Calculated properties

Task: estimate the optB88-vdW result for Ni₃RuGe₂ (Pmc2₁).
Answer: near-Fermi-level density of states (DOS, window half-width ≈ 0.4 eV) 0.664 states/eV per atom

Q: What does DFT (r2SCAN) give for Mn₂YGe₂ (I4/mmm)?
A: The near-Fermi-level density of states (DOS, window half-width ≈ 0.2 eV) is 0.519 states/eV per atom, the spin polarization P close to the Fermi level is -43.21 % and the maximum local spin moment is 3.774 μ_B.
When it is measured, the ordered moment is 2.95 μB (for Mn).

Task: estimate the DFT (PBEsol) result for a Cu-for-Pd substitution in In₄Pd₃Pt (R3) (1 out of 12).
Answer: ΔE_sub 1.10 eV

Task: estimate the PET-MAD-S 1.6 (machine-learned potential) result for a neutral Nb vacancy defect in MoNbSe₂Te₂ (P6̄m2) (24 atoms per supercell, pure elements as reference) (remark: doubtful: it includes the strain energy of another functional's geometry).
Answer: formation energy 4.79 eV

Task: estimate the DFT (r2SCAN) result for Bi₂Ag₂Ba (P1̄).
Answer: near-Fermi-level density of states (DOS, window half-width ≈ 0.4 eV) 0.317 states/eV per atom

Task: estimate the DFT (PBEsol) result for a Se-for-O substitution in cubic antiperovskite Ca₃GeO (1 out of 8).
Answer: ΔE_sub 5.23 eV

Task: estimate the DFT (PBEsol) result for the (100) surface of TaBa₂RbO₅ (Immm) (6.1 Å slab).
Answer: E_vac − E_VBM 3.47 eV

Task: estimate the AM05 result for the (010) surface of Y3Co2Sn3 (C2/m) (6.5 Å film).
Answer: near-Fermi-level density of states (DOS, window half-width ≈ 0.2 eV) 0.983 states/eV per atom